AlH2(N(CH3)2)* → AlH2* + N(CH3)2* on the Al-terminated NiAl(100) surface; rev-vdW-DF2; Al-N distance in the transition state (breaking bond) 2.99 Å; magnitude of the transition state's imaginary frequency (rigid slab) 142 cm-1; net Bader charge on the adsorbate in the transition state -1.74 e; zero-point correction to the forward barrier -0.08 eV
dissociation of adsorbed Al(Me-amd)(CH3)2 into adsorbed Al(CH3)2 and adsorbed Me-amd on the Al/Ru-terminated (110) surface of RuAl, Me-amd: N,N'-dimethylacetamidinate; rev-vdW-DF2 (remark: further bonds break past the saddle); Al-N distance in the transition state (breaking bond) 2.46 Å; magnitude of the transition state's imaginary frequency (rigid slab) 94 cm-1; net Bader charge on the adsorbate in the transition state 0.03 e; zero-point correction to the forward barrier -0.02 eV
surface reaction Al(Me-amd)* ⟶ Al* + Me-amd* on a Cu(111) slab, Me-amd: N,N'-dimethylacetamidinate; rev-vdW-DF2 (remark: DFT didn't follow the whole path); Al-N distance in the transition state (breaking bond) 3.47 Å; magnitude of the transition state's imaginary frequency (rigid slab) 29 cm-1; net Bader charge on the adsorbate in the transition state 0.26 e; zero-point correction to the forward barrier -0.02 eV
reaction AlH2(N(CH3)3)* → AlH2* + N(CH3)3* on Al/Cu-terminated η2-CuAl(001) (axes b < c < a); rev-vdW-DF2; Al-N distance in the transition state (breaking bond) 3.18 Å; magnitude of the transition state's imaginary frequency (rigid slab) 22 cm-1; net Bader charge on the adsorbate in the transition state -0.54 e; zero-point correction to the forward barrier -0.09 eV
reaction Al(N(CH3)2)3I* → Al(N(CH3)2)2I* + N(CH3)2* on Al/Cu-terminated θ-CuAl2(101); rev-vdW-DF2; Al-N distance in the transition state (breaking bond) 2.67 Å; magnitude of the transition state's imaginary frequency (rigid slab) 88 cm-1; net Bader charge on the adsorbate in the transition state -1.21 e; zero-point correction to the forward barrier -0.02 eV
reaction Al(N(CH3)2)(acac)* → Al(acac)* + N(CH3)2* on Al-terminated Ni2Al3(10-11), acac: acetylacetonate; rev-vdW-DF2; Al-N distance in the transition state (breaking bond) 3.41 Å; magnitude of the transition state's imaginary frequency (rigid slab) 80 cm-1; net Bader charge on the adsorbate in the transition state -2.46 e; zero-point correction to the forward barrier -0.08 eV
reaction AlH3(N(CH3)3)* → AlH3* + N(CH3)3* on Al-terminated Al3Ti(110) precovered with 7.1 CH3 per nm², cell cross-section 1.4 nm^2; rev-vdW-DF2 (remark: the layer has a lower arrangement that the search missed; the search may have missed a lower arrangement of the layer; the layer is metastable); Al-N distance in the transition state (breaking bond) 3.02 Å; magnitude of the transition state's imaginary frequency (rigid slab) 24 cm-1; zero-point correction to the forward barrier -0.06 eV